{"compound": "amorphous InGaZnO4 (cooled at 3 K/ps)", "system": "H atom (neighbours In at 1.81 Å (which has 3 O), In at 1.92 Å (5 O); nearest O at 2.71 and 2.78 Å) at an O vacancy holding two H (charge 0; as two H on metals; the missing O was bonded to 2 In and 1 Zn; nearest metals In at 2.0 Å, In at 2.1 Å, Zn at 2.2 Å, Ga at 2.9 Å and Zn at 3.3 Å)", "method": "HSE06 on r²SCAN geometries", "remark": "such values missed their lab check, which had only other elements; a learned potential made the glass", "NQCC C_Q for ²H [MHz]": 0.076, "EFG tensor asymmetry": 0.10}
{"compound": "amorphous In2O3", "system": "H atom (of a hydroxyl; nearest O at 0.970 and 2.40 Å; its O has In at 2.18 Å (which has 6 O), In at 2.18 Å (5 O), In at 2.57 Å (6 O)) at interstitial H (charge +1; as a hydroxyl; nearest metals In at 2.6 Å, In at 2.6 Å, In at 2.8 Å, In at 2.8 Å and In at 3.5 Å)", "method": "LAK on r²SCAN geometries", "remark": "such values missed their lab check, which had only other elements; a learned potential made the glass", "NQCC C_Q for ²H [MHz]": 0.293, "EFG tensor asymmetry": 0.05}